chlorine substituting for oxygen in amorphous InGaZnO4 generated with a cooling rate of 270 K/ps by HISS (remark: a learned potential made the glass; not checked against measurements; the sites that gave a value needn't be typical) => standard deviation over sites of the reaction energy of filling the O vacancy (from ½Cl2, charge 0 when empty and +1 when filled, Fermi level at the conduction band minimum) 0.63 eV, standard deviation over sites of the reaction energy of filling the O vacancy (from ½Cl2, charge +2 when empty and +1 when filled, Fermi level at the conduction band minimum) 1.15 eV